α-quartz SiO<sub>2</sub> (0001) carrying 9.7 F/nm² and an adsorbed HF coverage of 5.6 per nm², 1.44 nm² cell
functional: r2SCAN+rVV10
remark: a rebuilt layer, which a real surface needn't reach
Q<sub>Bader</sub> (mean) of added H bound to 1 F: 0.74 e
mean H-F bond distance for added H coordinated to 1 F: 0.988 angstrom

reaction Cr(CO)<sub>5</sub>(N<sub>2</sub>)(g) + e⁻ → Cr(CO)<sub>5</sub>⁺(g) + N<sub>2</sub>(g) + 2e⁻
functional: PBE0-D3(BJ)//ωB97X-D3(BJ)
remark: a ground state's spin is unsure
thermochemical onset at 0 K: 8.91 eV

Co in Fm-3m, cubic, Mn_Co-N_i pair, 108-site supercell, 3.07 Å apart, sharing 3 host neighbours, N beside 6 Co
functional: r2SCAN
local magnetic moment on Mn: 3.49 Bohr magnetons
local magnetic moment on N: 0.02 Bohr magnetons

amorphous InGaZnO_x (In/Ga/Zn molar ratio 1/1/2), O atom (neighbours Ga at 1.97 Å (which has 4 O), Ga at 1.98 Å (4 O), Zn at 1.99 Å (4 O), In at 2.31 Å (5 O); 1.99 Å from the defect) at an O vacancy (charge +2; the missing O was bonded to 1 Ga and 3 Zn; nearest metals Zn at 1.7 Å, Zn at 2.4 Å, Ga at 2.4 Å, Zn at 3.0 Å and Ga at 3.3 Å)
functional: HSE06 on r2SCAN geometries
remark: such values missed their lab check; a learned potential made the glass; includes a lasting rearrangement of the glass
¹⁷O quadrupole coupling constant (C_Q): -1.91 MHz
asymmetry parameter of the nuclear quadrupole interaction: 0.04

solid Cr(C12H15N)(CO)3 (C12H15N has SMILES C=CCN1CC(C)c2ccccc21), molecular crystal, space group P21/c, 4 formula units per primitive cell
functional: rev-vdW-DF2
remark: this method missed its lab check on differences between like compounds; a free molecule wasn't fully relaxed; this functional's sublimation energies depend on the pseudopotentials
static sublimation energy without vibrational contributions: 127.5 kJ/mol
enthalpy of sublimation at 298 K, estimated as the static sublimation energy minus 2RT: 122.6 kJ/mol
rigid-molecule static sublimation energy (in-crystal molecular geometry): 135.7 kJ/mol
energy change on relaxing an isolated molecule from its crystal geometry: -8.2 kJ/mol

otherwise H-saturated Si(110) surface, band of the bend of SiH bonded to three Si (4 modes per cell) beside the reacting site before the step SiH2Cl2(g) → SiHCl2* + H* (at two bonded surface atoms (bare Si and bare Si)), 1.3 nm² cell
functional: PBEsol
harmonic vibrational frequency (intensity-weighted average): 595 cm⁻¹

substrate-free ZrO<sub>2</sub> film 6 cation layers thick, cut parallel to the (100) plane of the antipolar Pbca crystal, indexed on a 10.1 × 5.3 × 5.1 Å cell, at -3% biaxial strain, bare
functional: r2SCAN+rVV10
remark: not checked against measurements; it may have no barrier to the lower form; only metastable; the k-mesh can miss a band edge
bulk-referenced EA on the higher-vacuum-level side of the slab: 3.64 eV
E<sub>vac</sub> − E<sub>CBM</sub>(bulk) at the face with the lower vacuum level: 3.61 eV

gas-phase dissociative ionization e⁻ + BMe2(OtBu) → BMe(OtBu)⁺ + CH3 + 2 e⁻
functional: CCSD(T)//ωB97X-D3(BJ)
remark: not checked against measurements
thermochemical onset at 0 K: 9.52 eV

Al<sub>3</sub>Nb in I4/mmm, tetragonal, tungsten diffusion via vacancies, starting from W on Al's site and a vacancy of Al, whose lowest pair has W moved to Nb's site
functional: optB86b-vdW on r2SCAN geometries
remark: not checked against measurements; the host rearranges differently round the pair and the lone vacancy
solute–vacancy binding energy (positive = attractive): 0.68 eV

bare (001) surface of the monoclinic polymorph of WO<sub>3</sub>, ordered monolayer of the phosphonic acid C7H9O3P (R-PO(OH)2 → RPO3H* + H*, R = benzyl, H* on a surface anion), 3.69 molecules per nm², 2 per cell
functional: rev-vdW-DF2
remark: this kind of calculation missed its lab check; protons moved, so the layer isn't quite the equation's product
coating thickness t (highest atom of the surface before coating to highest atom of the monolayer, H ignored): 6.2 angstrom

a shorted capacitor of polar (Pca21) ZrO2 (001) between W(110) electrodes, 8 cation planes thick, bcc W strained to fit the film, abrupt single-domain model, polarization counted from cubic fluorite, with 1/2 F added for each outermost cation at its top interface, polarized away from the top interface
functional: LDA on r2SCAN+rVV10 geometries
remark: the same calculation in HSE06 missed its lab check
Φ<sub>n</sub> (P pointing away from the interface): 1.02 eV
φ<sub>Bn</sub> at the interface where P points from the film into the electrode: 1.55 eV
Φ<sub>p</sub> (P pointing away from the interface): 2.79 eV
hole Schottky barrier height with polarization pointing toward the interface: 2.26 eV

GaN, arsenic replacing nitrogen complexed with phosphorus replacing nitrogen (As<sub>N</sub>–P<sub>N</sub>), charge +1, spin 1/2, about C1 symmetry, nucleus: N with 4 Ga at 1.92 to 1.97 Å, 3.32 Å from the atom with the most spin
functional: HSE06
¹⁴N isotropic hyperfine coupling constant: 10.6 MHz
¹⁴N anisotropic hyperfine constant b (A∥ = a + 2b): 3.28 MHz
¹⁴N nuclear quadrupole coupling constant: 0.32 MHz
nuclear quadrupole coupling asymmetry η: 0.27
∫(ρ↑ − ρ↓) dV over the atom's Voronoi cell: 0.064 electrons
s contribution to the site's PAW-sphere spin magnetisation: 0.004 electrons

V_O near the Al<sub>2</sub>O<sub>3</sub>/GaAs(001) interface (As-terminated GaAs), 1.8 Å into the amorphous Al2O3 from interface 1, the upper As-terminated (001) face of GaAs against Al2O3, at a site bonded to 3 Al
functional: r2SCAN
remark: one site in one model; shallow levels aren't counted
stable charge state across the GaAs band gap: 0.00 e

CSi in F-43m, cubic, substitutional Ta on the Si site at the Si core of a Lomer dislocation, Burgers vector 1/2⟨110⟩, line along ⟨110⟩, glide plane (001), core structure: 5/7 ring, one defect per 12.3 Å of line
functional: dielectric-dependent r2SCAN hybrid on r2SCAN geometries
remark: the same calculation in r2SCAN missed its lab check in Si; the crystal between the cell's cores is strongly sheared
dislocation binding energy of the defect with charge +1, positive if attractive: 1.49 eV

rutile O<sub>2</sub>Sn, technetium replacing tin (Tc<sub>Sn</sub>), in its lowest form at each charge
functional: HSE06
remark: the supercell may bias an open shell's anisotropy; not checked against measurements
CTL (+2/+1) referenced to the valence band edge, cell volume changed hydrostatically by -1.5%: 0.864 eV
CTL (+2/+1) referenced to the valence band edge, cell volume changed hydrostatically by +1.5%: 0.851 eV
Fermi level above E<sub>V</sub> at which the stable charge state changes between +2 and +1, with -2% biaxial strain in the (001) plane: 0.907 eV
Fermi level above E<sub>V</sub> at which the stable charge state changes between +2 and +1, with +2% biaxial strain in the (001) plane: 0.837 eV
(+2/+1) charge transition level above the VBM at -1% strain under uniaxial stress along [100]: 0.863 eV
(+2/+1) charge transition level above the VBM at +1% strain under uniaxial stress along [100]: 0.854 eV

CuCl on C<sub>2</sub>H<sub>5</sub>-covered, Al-terminated θ-CuAl<sub>2</sub>(001) (C<sub>2</sub>H<sub>5</sub> coverage 6.2 nm⁻²), 1.46 nm² cell
functional: RPBE//rev-vdW-DF2
remark: the same calculation in rev-vdW-DF2 missed its lab check on clean surfaces; the surface itself rearranges; an adsorbed state may be short-lived; the layer has a lower arrangement that the search missed
coverage-induced change in adsorption energy from the clean surface (positive if weaker): 1.27 eV

amorphous InZnO_x (In/Zn = 1/3), O atom (neighbours Zn at 1.94 Å (which has 4 O), Zn at 2.00 Å (3 O), Zn at 2.00 Å (4 O), Zn at 2.13 Å (4 O); 2.59 Å from the defect) at an O vacancy (charge 0; the missing O was bonded to 4 Zn; nearest metals Zn at 1.6 Å, Zn at 1.8 Å, Zn at 1.9 Å, Zn at 2.1 Å and Zn at 3.5 Å)
functional: r2SCAN with half a core hole
remark: such values missed their lab check; a learned potential made the glass
shift in the O K-edge absorption threshold with respect to the same atom without the defect: 0.10 eV
ΔE<sub>centroid</sub> (O K-edge XAS, relative to the same atom without the defect): 0.04 eV

Ir(111) with one fcc-bound O atom per four top-layer Ir atoms (2×2 periodicity), surface Ir atom (bonded to H and 9 Ir, and to Si of the adsorbate; 1.1 Å below the adsorbate-free surface's top heavy atom) beside reacted SiH2(NMe2)2 (split into C4H12N2Si (on Ir and O), H (on O) and H (on Ir)), coverage 0.98 per nm²
functional: r2SCAN+rVV10
remark: other products may be lower
Ir–H bond length: 1.78 angstrom
shortest Ir–Ir bond length: 2.71 angstrom
longest Ir–Ir bond length: 2.81 angstrom
d(Ir–Si_ads): 2.30 angstrom

elementary step *Al(CH3)3 + *RhCl(PF3)2 → *Al(CH3)3Cl + *Rh(PF3)2 on the Rh(100) surface
functional: RPBE//rev-vdW-DF2
remark: this method puts whole depositions too far uphill; a bond is so stretched that an adsorbate may be little more than its pieces; a ligand is bound by another atom than usual
ΔE<sub>rxn</sub> (species adsorbed separately): 0.71 eV

amorphous TiSi2O6, one NH3 molecule, at one cell's bottleneck, in a ring of 1 Ti, 7 Si and 8 O atoms, centred 1.71 Å from the nearest atom of the undisturbed glass, closest contact H to O 1.98 Å, at the transition state
functional: r2SCAN+rVV10
remark: a learned potential made the glass; a lower path may be missing
7th largest harmonic wavenumber of the guest species with the host immobilized: 550 cm⁻¹
8th largest harmonic wavenumber of the guest species with the host immobilized: 340 cm⁻¹
9th largest harmonic wavenumber of the guest species with the host immobilized: 330 cm⁻¹
10th largest harmonic wavenumber of the guest species with the host immobilized: 290 cm⁻¹
11th largest harmonic wavenumber of the guest species with the host immobilized: 180 cm⁻¹

Si3N4 on Si(001), N atom (bonded to 3 Si at 1.74 to 1.79 Å; 2.7 Å from the defect's centre; 0.4 Å into the Si from the interface) at an N vacancy with added 2 F (charge 0; spin moment 1 μB; at the interface) in a stack
functional: r2SCAN ΔSCF on HSE06 geometries
remark: atoms' shifts narrowly missed their lab check; one small model of the interface; the mean of any spin-split line; includes this model's interface dipole
N 1s chemical shift from the average binding energy in the bulk-like region of the amorphous Si<sub>3</sub>N<sub>4</sub> in the absence of the defect: -0.30 eV

HfO<sub>4</sub>Zr in Pc, monoclinic, fluorine replacing oxygen complexed with yttrium replacing hafnium (F<sub>O</sub>–Y<sub>Hf</sub>), polar orthorhombic phase, Hf and Zr in alternate (001) planes, charge -1, spin 1/2, on the O site with 1 Hf and 2 Zr at a mean 2.11 Å, about C1 symmetry, nucleus: Zr with 6 O at 2.11 to 2.39 Å and 1 F at 2.18 Å, with the most spin
functional: HSE06
remark: hardly checked against measurements for such a metal; this charge is never the stable one; much of the isotropic part may be the PAW potential's error; the isotropic part is numerically unsure by about 3 MHz; the orbital term is left out, and may be large; the isotropic part lacks core polarization
isotropic ⁹¹Zr HFCC: 74.3 MHz

baddeleyite-type HfO<sub>2</sub>, nitrogen replacing oxygen complexed with sulfur replacing oxygen (N<sub>O</sub>–S<sub>O</sub>), charge 0, spin 1/2, on the O site with 4 Hf at a mean 2.20 Å and the O site with 3 Hf at a mean 2.08 Å, about C1 symmetry, nucleus: O with 4 Hf at 2.14 to 2.25 Å, 2.61 Å from the atom with the most spin
functional: r2SCAN on HSE06 geometries
remark: this charge is never the stable one; in a test radical the isotropic part was over 25% off the all-electron value
isotropic ¹⁷O HFCC: -9.66 MHz
electron–nuclear dipolar coupling constant T for ¹⁷O (A∥ = A<sub>iso</sub> + 2T): -4.31 MHz

AlN, zirconium replacing aluminum complexed with the nitrogen vacancy (Zr<sub>Al</sub>–V<sub>N</sub>), charge 0, spin 1, about Cs symmetry, nucleus: Al with 3 N at 1.90 to 1.92 Å, 2.93 Å from the atom with the most spin, mean of 2 alike
functional: DD-PBE0 on HSE06 geometries
remark: the isotropic part lacks core polarization
²⁷Al isotropic hyperfine coupling constant: 82.1 MHz
²⁷Al dipolar hyperfine coupling b (A<sub>∥</sub> = a<sub>iso</sub> + 2b): 7.69 MHz